La₂VAsO₈ (space group I4̄m2) was studied in HSE06 (remark: doubtful: it includes the strain energy of another functional's geometry), where its energy of mixing from LaVO4 and LaAsO4 in the I41/amd structure equals -0.336 meV/atom.